| Compound | Symmetry | System | Method | Result | measured |
|---|---|---|---|---|---|
| Heusler Co2ZrSn | Fm-3m, cubic | - | DFT (r2SCAN) | calculated density 8.87 g/cm³; formation energy ΔEcp relative to the most competing phases -39 meV/atom; cohesion energy 4.97 eV per atom; DOS at the Fermi level 0.19 per eV per atom | density = 8.99 g/cm³ (AlCu2Mn type, X-ray density) |
| monoclinic MgIn4As4Te | C2/m, monoclinic | - | r2SCAN+rVV10 | calculated density 5.22 g/cm³; cohesion energy 3.10 eV per atom; DOS at the Fermi level 0.16 per eV per atom | - |
| rhombohedral La4Os12Ir3As49 | R3, rhombohedral | - | DFT (r2SCAN) | calculated density 9.23 g/cm³; formation energy ΔEcp relative to the most competing phases 29 meV/atom; cohesion energy 4.51 eV per atom | - |
| hexagonal Zr2Nb3N6 | P63/mcm, hexagonal | - | DFT (r2SCAN) | calculated density 6.98 g/cm³; formation energy ΔEcp relative to the most competing phases -52 meV/atom; cohesion energy 6.97 eV per atom; DOS at the Fermi level 0.20 per eV per atom | - |
| orthorhombic Y2AlO4Cl | Pbcm, orthorhombic | - | r2SCAN+rVV10 | calculated density 4.56 g/cm³; formation energy ΔEcp relative to the most competing phases 51 meV/atom; cohesion energy 6.73 eV per atom | - |
| AlNbReO6 | Cmmm | no spin | DFT (r2SCAN) | calculated density 7.09 g/cm³; cohesion energy 6.37 eV per atom | - |
| monoclinic BaMg2GaAlN4 | P2/m, monoclinic | - | DFT (r2SCAN) | calculated density 4.77 g/cm³; formation energy ΔEcp relative to the most competing phases -1 meV/atom; cohesion energy 4.45 eV per atom | - |
| Th3W4N12 | Im-3 | - | DFT (r2SCAN) | calculated density 10.76 g/cm³; formation energy ΔEcp relative to the most competing phases 103 meV/atom; cohesion energy 6.65 eV per atom; DOS at the Fermi level 0.07 per eV per atom | - |
| Na6Mg3Si4Se12 | P2 | - | r2SCAN+rVV10 | calculated density 3.65 g/cm³; formation energy ΔEcp relative to the most competing phases 6 meV/atom; cohesion energy 3.66 eV per atom | - |
| WC-type ZrSe | P-6m2 | no spin | DFT (r2SCAN) | calculated density 7.02 g/cm³; cohesion energy 5.66 eV per atom; DOS at the Fermi level 0.081 per eV per atom | - |
| rhombohedral Ni6Zn5Sb2 | R-3m, rhombohedral | - | DFT (r2SCAN) | calculated density 8.12 g/cm³; cohesion energy 3.32 eV per atom; DOS at the Fermi level 0.424 per eV per atom | - |
| Be4Si3BC3N | P3m1 | - | DFT (r2SCAN) | calculated density 2.89 g/cm³; formation energy ΔEcp relative to the most competing phases 64 meV/atom; cohesion energy 5.62 eV per atom | - |